[scalar-relativistic MP2] an isolated pair of neutral Ca and Ge atoms, lowest electronic state found, relative to the separate atoms (remark: not checked against measurements): two-body interaction energy at 0.5 Å separation = 1181.3 eV, two-body interaction energy at 0.6 Å separation = 640.4 eV, two-body interaction energy at 0.7 Å separation = 381.0 eV, two-body interaction energy at 0.8 Å separation = 243.6 eV, two-body interaction energy at 0.9 Å separation = 161.2 eV, two-body interaction energy at 1 Å separation = 106.5 eV
[DFT (r2SCAN)] one Cl atom replacing one O atom in a-InGaZnO₄, oxygen position formerly bound to one gallium (1.82 Å) and two indium atoms (2.10, 2.11 Å) (remark: a learned potential made the glass; not checked against measurements; one site in one model): O vacancy filling energy relative to ½Cl₂ (q = 0 empty, q = +1 filled, E_F at the CBM, negative if exothermic) = -2.82 eV, O vacancy filling energy relative to ½Cl₂ (q = +2 empty, q = +1 filled, E_F at the CBM, negative if exothermic) = -2.57 eV